Calculated properties

[MACE-MPA-0 (machine-learned potential)] Mg2NbO4 (space group Imma): softest optical mode frequency at q = 0 (negative if unstable) = -142.8 cm-1
[TPSS] ordered As2S1.5Se1.5, two-dimensional (2D) nanosheet, with the lattice vectors of Sb4S3Se3 (remark: doubtful): E_vac − E_VBM = 5.7 eV
[rigid-ion Morse (force field)] Ba2SnTiO6 (space group #123), -0.5% biaxial strain parallel to (110): mean atomic volume = 13 Å³/atom
[MACE-MPA-0 (machine-learned potential)] KBiHf2O6 (space group #38): polycrystalline shear modulus in the Voigt-Reuss-Hill approximation = 70.33 GPa, Young's modulus E in the Hill approximation = 179.7 GPa, Hill-averaged Poisson ratio = 0.278, speed of sound (longitudinal, polycrystalline) = 5.336 km/s, shear sound speed (polycrystalline) = 2.961 km/s, Debye temperature from elastic constants = 402.6 K
[DFT (LDA)] ZnTiWO6 (space group #8), [100] axis strained by +2%, remaining dimensions unchanged: computed min. direct gap = 2.673 eV
[PET-OMat-S+D3(BJ) (machine-learned potential)] ordered In1.5Ga0.5O3 (space group #146), +3% biaxial strain parallel to (0001): ΔE vs. the undeformed cell = 21.75 meV/atom, average in-plane stress (σxx + σyy)/2 (tensile > 0) = 9.222 GPa
[DFT-PBEsol] Pt5TlSi (space group #123), +2.25% biaxial strain parallel to (001): mean atomic volume = 16 Å³/atom
[DFT-PBEsol] Cu2FeSnSe4 (space group I-42m), -1.5% uniaxial strain along [110], other dimensions held: net spin moment = 0.4 μB/atom
[DFT (LDA)] Rb2AuInI6 (space group #123), with the lattice vectors of Cs2AuInI6: density of states within about 0.2 eV of the Fermi energy = 0.119 states/eV per atom
[PBE0@PBE] BiSbSe3, sheet, +1.2% biaxial strain in its plane: CBM depth below vacuum = 4.7 eV
[DFT-PBEsol] ZnBi2SnO6 (space group #146), +0.5% [11-20] uniaxial strain: unit-cell parameter a = 5.704 Å, c lattice constant = 14.20 Å, density = 8.654 g cm⁻³, average distance from each atom to its closest neighbor = 2.092 Å, shortest O nearest-neighbour distance = 2.032 Å, longest O bond length in the first coordination shell = 2.492 Å
[DFT (LDA)] VFe2Be (space group Fm-3m): formation enthalpy = -0.3 eV/atom